* a-Ga2O3, Ga atom (neighbours O at 1.80, 1.90 and 1.91 Å; H at 1.92 Å; nearest metal Ga at 2.77 Å; 1.62 Å from the defect) with the most spin in its sphere at an O vacancy holding one H (charge 0; as H on metal; the missing O was bonded to 4 Ga; nearest metals Ga at 1.6 Å, Ga at 2.0 Å, Ga at 2.2 Å, Ga at 2.2 Å and Ga at 3.3 Å): DFT (r2SCAN) (remark: not checked against measurements; a learned potential made the glass; it may ionize in a larger cell; this method's Ga and In couplings were 30 to 70% too small in two measured radicals; the isotropic part lacks core polarization; this form is never the stable one in HSE06) ⁶⁹Ga isotropic hyperfine coupling constant 1959 MHz, ⁶⁹Ga principal hyperfine coupling (smallest in magnitude) 1902 MHz, ⁶⁹Ga hyperfine coupling A_yy (intermediate-magnitude principal value) 1904 MHz, largest-magnitude ⁶⁹Ga A-tensor principal component 2071 MHz
* non-crystalline InGaZnO4 formed by cooling at 3 kelvin per picosecond, Ga atom (neighbours O at 1.84, 1.89 and 1.89 Å; nearest metal Zn at 2.95 Å; 1.84 Å from the defect) with the most spin in its sphere at an O vacancy (charge +1; the missing O was bonded to 1 Ga and 2 Zn; nearest metals Ga at 1.8 Å, Zn at 2.1 Å, Zn at 2.1 Å, Zn at 3.2 Å and Zn at 3.5 Å): LAK on r2SCAN geometries (remark: not checked against measurements; a learned potential made the glass; the isotropic part lacks core polarization; this form is never the stable one in HSE06) ⁶⁹Ga isotropic hyperfine coupling constant 2335 MHz, ⁶⁹Ga principal hyperfine coupling (smallest in magnitude) 2257 MHz, ⁶⁹Ga hyperfine coupling A_yy (intermediate-magnitude principal value) 2257 MHz, largest-magnitude ⁶⁹Ga A-tensor principal component 2491 MHz
* amorphous ternary oxide containing gallium and zinc in a mole ratio of 5 to 1, Ga atom (neighbours O at 1.81, 1.86, 1.88 and 1.93 Å; nearest metal Zn at 2.93 Å; 4.47 Å from the defect) at an O vacancy (charge +1; the missing O was bonded to 3 Ga; nearest metals Ga at 1.9 Å, Ga at 2.1 Å, Ga at 2.2 Å, Zn at 2.9 Å and Ga at 3.0 Å): LAK on r2SCAN geometries (remark: not checked against measurements; a learned potential made the glass; it may ionize in a larger cell; the isotropic part lacks core polarization; this form is never the stable one in HSE06) ⁶⁹Ga isotropic hyperfine coupling constant 149 MHz, ⁶⁹Ga principal hyperfine coupling (smallest in magnitude) 145 MHz, ⁶⁹Ga hyperfine coupling A_yy (intermediate-magnitude principal value) 145 MHz, largest-magnitude ⁶⁹Ga A-tensor principal component 157 MHz